When SiH₂I₂ on pristine rutile-type TiO₂(110) (molecular adsorbate, areal density 0.87 nm⁻²) is calculated with r2SCAN+rVV10 (remark: at best metastable, as a reacted form is lower in r2SCAN+rVV10), the d_min(I_ads-Ti_surf) is 3.30 angstrom, the largest Δd(I-Si) on adsorption is 0.012 angstrom and the largest Δd(Si-H) on adsorption is -0.005 angstrom. We ran r2SCAN+rVV10 on manganese cluster (n = 5) on a bare TaN(100) substrate in the distorted cubic phase (lowest-energy structure found, unreacted with the surface) (remark: this method missed its lab check; rests on an intact structure that is metastable against reacting with the surface; the slab's magnetism may be an artefact; a soft, vacancy-free slab, unlike the real crystal) and found that its energy gain per atom on clustering of isolated adatoms (positive if clustering is favourable) is 0.61 eV. When H₂O on Ir(211) with 1.8 preadsorbed CH₂CHCH₂ per nm² (simulation cell of 1.09 nm² in the surface plane) is calculated with r2SCAN+rVV10//rev-vdW-DF2 (remark: the same calculation in rev-vdW-DF2 missed its lab check on clean surfaces), the adsorption energy ΔE_ads (exothermic negative) is -0.74 eV and the change in adsorbate binding energy from the clean surface (positive = weakened, negative = strengthened) is 0.16 eV. We ran r2SCAN meta-GGA on W5Si3 (I4/mcm) (W5Si3-type structure, in shear on (010) along [001], other stresses relaxed) and found that its minimum eigenvalue of the acoustic tensor at 21% shear strain is 7.0 GPa. When a W(110) substrate under thermal ALD cycles of tungstenocene dihydride followed by O₂ (doses: 10 Pa for 2 s then 100 Pa for 10 s, with 5 s purges) is calculated with a mean-field microkinetic model on RPBE//rev-vdW-DF2 (worse than guessing on published processes) (remark: this model missed its lab check; the growth of metal is probably false, as such processes give oxides; the precursor already loosens a ligand as it lands; the model has no sink for the precursor's carbon, so any that stays limits growth; saturation is unsure, as dense layers rebuild the surface; no growth of W, with solid WO3 favoured; that may be false, as this functional puts deposition too far uphill), the net W loading per cycle at T = 100 °C is 0.00 atoms/nm². We ran transition-state theory on RPBE with r2SCAN+rVV10's prefactor on a single Co adatom on Al(111) with Ta in a quarter of its top layer (remark: not checked against measurements; the adatom is metastable, as it's lower once it enters or rearranges the surface; functionals disagree on its spin; the added element's arrangement is assumed) and found that its hopping rate per path in the easiest direction at 25 °C is 200 s⁻¹, its hopping rate per path in the easiest direction at 100 °C is 20000 s⁻¹, its hopping rate per path in the easiest direction at 250 °C is 3.7e+06 s⁻¹ and its hopping rate per path in the easiest direction at 400 °C is 6.8e+07 s⁻¹. We ran B3LYP-D4/C-PCM on the transition state in the aqueous oxidation of the Si-Ge bond of SiH3-GeH3 (a cluster model of SiGe) by peracetic acid with HF (3 further explicit waters, etchant at 1 mol/L, its parts already together, one-step oxidation; at this point: Si-O forms, Ge-O forms, Si-Ge breaks, O-O breaks and 2 H transfers) and found that its interatomic distance r(Si-Ge) for the bond to the departing group is 2.491 angstrom, its absolute value of the imaginary frequency is 548 1/cm, its bond-forming Si–O distance is 1.859 angstrom and its ∠(forming bond, bond to LG) is 75 deg. We ran HSE06 on r2SCAN geometries on an O atom (bonded to 1 In, 1 Ga and 1 Zn; 2.83 Å from the defect) at an O vacancy holding one H (charge -1; as H on metal; the missing O was bonded to 2 Ga and 1 Zn; nearest metals Ga at 1.5 Å, Ga at 1.5 Å, Zn at 2.0 Å, Zn at 3.8 Å and In at 3.8 Å) in amorphous InGaZnO₄ (a-InGaZnO₄) (remark: such values missed their lab check; a learned potential made the glass; metals trap two of the electrons, and in HSE06 such forms are almost never as stable as charge +1) and found that its C_Q (e²qQ/h) of ¹⁷O is 4.46 MHz.